Computed values

formula & case & theory & binding energy of the Ru 3d5/2 photoemission line (zero at the Fermi level, calibrated using one measured line) [eV] & Ru 3d5/2 binding energy shift relative to the substrate peak [eV] \\
\hline
Ru(0001) slab with an ordered (2×2) overlayer of O adatoms in threefold hcp positions (¼ monolayer) & surface Ru atom (bonded to 9 Ru, and to N of the adsorbate; 1.2 Å below the adsorbate-free surface's top heavy atom) beside intact adsorbed NH, coverage 0.99 per nm² & PBEsol ΔSCF on r2SCAN+rVV10 geometries & 279.76 & -0.24 \\